LAK ΔSCF on r2SCAN geometries gives an O atom (bonded to 3 Hf at 1.99 to 2.16 Å; 2.7 Å from the defect's centre; 4.4 Å into the monoclinic HfO2(010) from the electrode's outer plane) at H on O's site (1.7 Å into the monoclinic HfO2(010) from the electrode's outer plane) in a stack of monoclinic HfO2(010) between Pt(111) electrodes (remark: atoms' shifts narrowly missed their lab check; one small model of the interface; the shift's zero is unsure by a few tenths of an eV) a core-level O 1s binding-energy shift (relative to the mean line 3 to 5.5 Å from the metal in the monoclinic HfO2(010) without the defect) of 0.00 eV.
harmonic transition-state theory on rev-vdW-DF2 predicts that the reaction SiHCl3* → SiHCl2* + Cl* on Si-terminated tetragonal MoSi2(112) precovered with 6.5 Br per nm² (1.24 nm² cell) (remark: this method missed its lab check on clean surfaces' barriers; the layer has a lower arrangement that the search missed; the barrier may be too high, as the path starts above the reactants' lowest state; the surface itself rearranges; counts from the reactant's rearranged layer; the top may be too high, as its layer is in a higher form than the reactant's) has a log10 of the reaction probability per collision from the gas (300 °C, if the layer doesn't block it) of -21.1.
r2SCAN gives (10-10) cleavage through a layer of interstitial Li in gallium nitride (P6_3mc) (hexagonal wurtzite, lithium sheet concentration 1.51 atoms per nm² or 1 for every 4 primitive 2D cells, uncharged cell, split between atomic planes spaced 1.84 Å, each surface exposing both Ga and N) (remark: not checked against measurements) a change in the relaxed work of separation per Li atom (its segregation energy from the crystal to the new surface, negative if it embrittles) of -2.90 eV, a relative change in the relaxed work of separation (from the pure crystal's) of -18.9 % and a relaxed work of separation (both faces together) of 3.01 J/m².
RPBE+D4 gives diffusion of the interstitial N along the coincidence interface of Al3Sc(111) with two sheets of graphene (3 surface cells on 16 of graphene, rotated 30°, with graphene strained by 1.8% and 1.8%) (remark: the same calculation in r2SCAN missed its lab check; an idealized interface) a migration barrier (along [10-1]) of 0.91 eV, a migration barrier (along [-12-1]) of 0.91 eV, a migration barrier in the easiest direction minus the bulk's of -0.15 eV and a migration barrier in the easiest direction minus the bulk's, plus the segregation energy of -0.75 eV.
ωB97M-V//r2SCAN+rVV10 predicts that Sn(NMe2)4 adsorbed on Si(111), with one Cl on each top Si atom (coverage 0.87 × 10¹⁴ cm⁻², molecular state) (remark: not checked against measurements) has an adsorption energy (negative if bound) of -0.67 eV.
harmonic transition-state theory on optB88-vdW//rev-vdW-DF2 gives the dissociation of adsorbed Ta(CH3)3Cl2 into adsorbed Ta(CH3)2Cl2 and CH3 on Si-terminated TaSi2(10-12) with 6.5 preadsorbed I atoms per nm² (cell cross-section 1.53 nm^2) (remark: the same calculation in rev-vdW-DF2 missed its lab check on clean surfaces' barriers; the surface itself rearranges; an adsorbed state may be short-lived; the layer rearranges into a higher form than its reference, and a lower one may exist; the search may have missed a lower arrangement of the layer; only an estimate, as no saddle converged; may be too fast, as any rise to the separated fragments isn't counted) a log10 of the forward rate constant in s⁻¹ (200 °C) of -10.2, a log10 of the forward rate constant in s⁻¹ (300 °C) of -6.7 and a log10 of the forward rate constant in s⁻¹ (400 °C) of -4.2.
PBEsol gives substitutional Ir on the Ta site at the 1/2⟨111⟩ 71° mixed dislocation in tantalum (Im-3m) (b = 1/2⟨111⟩, line direction ⟨111⟩, slip plane (110), defect spacing of 8.5 Å along the line) (remark: the same calculation in r2SCAN missed its lab check) a binding energy to the dislocation (positive if they attract) of 0.24 eV.
ωB97X-D3(BJ) gives gaseous PtCpMe3⁻ (doublet, rearranged, anion of: (cyclopentadienyl)trimethylplatinum) a Hirshfeld charge on the Pt atom of 0.35 e and a Hirshfeld spin population on the Pt atom of 0.56.
HSE06 gives Ga on Sn's site next to In on Sn's site in rutile SnO2 (P42/mnm) (charge -1, spin 1/2, about Cs symmetry, nucleus: Ga with 6 O at 1.91 to 2.13 Å, part of the defect, 2.13 Å from the atom with the most spin) (remark: the isotropic part lacks core polarization) a principal ⁶⁹Ga hyperfine value (smallest in size) of -35.3 MHz, a principal ⁶⁹Ga hyperfine value (middle in size) of -35.9 MHz and a principal ⁶⁹Ga hyperfine value (largest in size) of -36.2 MHz.
PBEsol predicts that Y,V-codoped polar orthorhombic HfO2 (Pca2₁) with 6.25% Y and 6.25% V on the cation sites (mechanically free, single Hf28Y2V2O64 SQS, monodomain, long axis as 1, polarization as 3, sign of P taken from the fluorite reference) (remark: not checked against measurements) has a piezoelectric constant e31 of -1.90 C/m², a piezoelectric constant e32 of -1.56 C/m², a piezoelectric constant e15 of 0.15 C/m² and a piezoelectric constant e24 of 0.66 C/m².
transition-state theory on RPBE//r2SCAN+rVV10 gives the etch step (*N)2(*NH)SiF + COF2(g) → (*N)2SiF2 + *NH(COF) (COF2 breaking the Si-N back bond (to *NH)) on β-Si3N4(0001) (F: 6.0 nm⁻², NH: 6.0 nm⁻²) (supercell cross-section 1.50 nm²) (remark: r2SCAN+rVV10 missed its lab check on barriers) a log10 of the rate of crossing the barrier in s⁻¹ (from the gas at 1 Torr, per free site, 25 °C) of -56.7, a log10 of the rate of crossing the barrier in s⁻¹ (from the gas at 1 Torr, per free site, 250 °C) of -32.5 and a log10 of the rate of crossing the barrier in s⁻¹ (from the gas at 1 Torr, per free site, 600 °C) of -19.4.
HISS gives a vacancy of Zn next to interstitial H in wurtzite ZnO (P63mc) (net spin 1 μB at charge 0 and 0 μB at charge -1) (remark: this method missed its lab check) a transition level above valence band (0/-1) of 1.18 eV and a transition level below conduction band (0/-1) of 2.28 eV.
HSE06 predicts that self-trapped holes (a peroxide at charge +2) in amorphous In-Ga oxide (In:Ga = 1:5) (remark: a learned potential made the glass; not checked against measurements, and a related check on crystals missed) has a standard deviation over sites at the top of the valence band of the transition level (+2/0) of 0.16 eV and a standard deviation over sites at the top of the valence band of the transition level above valence band (+2/0) of 0.12 eV.
RPBE-D3(0) on r2SCAN+rVV10 geometries gives one Se atom on suspended monolayer h-BN with a tetravacancy from removing one N and its three nearest neighbours, its 6 edge atoms each passivated by one H (remark: r2SCAN+rVV10 missed the one such barrier measured; the atom probably desorbs more easily than it passes; partly strain, at r2SCAN+rVV10's lattice constant) a barrier to pass through the sheet from where it lands of 1.47 eV.
HSE06 gives interstitial H near the interface of SiO2 on Si(001) (model 2) (3.9 Å into the amorphous SiO2 from interface 1, bonded to 1 H at charge +1, bonded to 1 H at charge -1) (remark: one site in one model; shallow levels aren't counted; its rebonding leaves an atom further out short of a bond; the defect moves or rebonds away from this site) a stable charge with the Fermi level at the VBM of Si of 1 e and a stable charge with the Fermi level at the CBM of Si of -1 e.
LAK on r2SCAN geometries predicts that an O atom (bonded to 2 Ga and 1 Zn at 1.80 to 2.11 Å) in amorphous Ga-Zn-O with Ga:Zn = 5:1 (quenched structure 7, no defects) (remark: such values missed their lab check; a learned potential made the glass) has a quadrupole coupling C_Q of ¹⁷O of 4.25 MHz.